tetragonal Sc3Rh5Pd2P2 (I4/mmm) by r2SCAN → interband ε2 (3 eV) 19, interband ε2 (5 eV) 7.5
La2NiZn3Ge4 (P-4m2) by r2SCAN → width of hyperbolic range 0.00 eV, mean interband ε2 from 800 to 2500 nm 35
orthorhombic Y3Cu (Cmcm) by r2SCAN → resistivity times mean free path along worst axis 72.7 ×10⁻¹⁶ Ω m²
cubic Hg3Te2Br2 (I2_13) by r2SCAN+rVV10 → electrons per atom (filled shells, Br 4p) 5.7, band centre from the valence band top (filled shells, Br 4p) -1.31 eV
orthorhombic ordered W0.75Mo0.25 (Immm) by r2SCAN → elastic constant (C11) 540 GPa, elastic constant (C12) 195 GPa, elastic constant (C13) 195 GPa, elastic constant (C22) 505 GPa, elastic constant (C23) 225 GPa, elastic constant (C33) 505 GPa
trigonal Sc3PoI7 (P3m1) by r2SCAN+rVV10 → field gradient Vzz (Sc) 0.37 ×10²¹ V/m², field gradient's asymmetry (Sc) 0.61, quadrupole coupling size (Sc) 1.95 MHz, highest NQR line (Sc) 0.401 MHz, field gradient Vzz (Po) 3.91 ×10²¹ V/m², field gradient's asymmetry (Po) 0.00
Al(SeH)Se (Pma2) by r2SCAN+rVV10 → electron mass (along b) 0.47 m_e, electron mass (along a) 1.1 m_e, electron mass (along c) 1.5 m_e
cubic Mg2Ni6BC (Fm-3m) by r2SCAN → nearest neighbours (Ni–C) 1.87 Å, nearest neighbours (Ni–B) 1.93 Å, nearest neighbours (Mg–Ni) 2.69 Å